{"formula": "gaseous TeCl(OSiMe3)⁺", "case": "doublet, cation of: chloro(trimethylsiloxo)tellurium", "xc": "ωB97X-D3(BJ)", "Hirshfeld atomic charge of Te [e]": 0.83, "Hirshfeld atomic charge of Cl [e]": 0.04, "Hirshfeld charge on the trimethylsiloxo ligand [e]": 0.13, "Hirshfeld Nα − Nβ for the Te atom": 0.72, "Hirshfeld Nα − Nβ for the Cl atom": 0.10, "Hirshfeld spin density on the trimethylsiloxo ligand": 0.18}
{"formula": "gaseous Te(tBu)Cl⁺", "case": "doublet, cation of: (tert-butyl)chlorotellurium", "xc": "ωB97X-D3(BJ)", "Hirshfeld atomic charge of Te [e]": 0.68, "net Hirshfeld charge on the tert-butyl fragment [e]": 0.28, "Hirshfeld atomic charge of Cl [e]": 0.05, "Hirshfeld Nα − Nβ for the Te atom": 0.82, "Hirshfeld spin population on the tert-butyl ligand": 0.05, "Hirshfeld Nα − Nβ for the Cl atom": 0.13}
{"formula": "gaseous TeCl(OtBu)⁻", "case": "doublet, anion of: (tert-butoxo)chlorotellurium", "xc": "ωB97X-D3(BJ)", "Hirshfeld atomic charge of Te [e]": 0.00, "Hirshfeld atomic charge of Cl [e]": -0.57, "Hirshfeld charge on the tert-butoxide ligand [e]": -0.42, "Hirshfeld Nα − Nβ for the Te atom": 0.82, "Hirshfeld Nα − Nβ for the Cl atom": 0.05, "spin population on t-BuO (Hirshfeld)": 0.13}